Computed values

[r2SCAN] Ca3TeSe2 in C2/m: mass density = 3.98 g/cm³, signed distance to the hull of all other phases (positive above) = 23 meV atom⁻¹, cohesive energy (E_coh) = 4.43 eV/atom
[r2SCAN] YSi5 in P-3m1: mass density = 3.15 g/cm³, signed distance to the hull of all other phases (positive above) = 100 meV atom⁻¹, cohesive energy (E_coh) = 4.80 eV/atom, electronic DOS g(EF) = 0.20 per eV per atom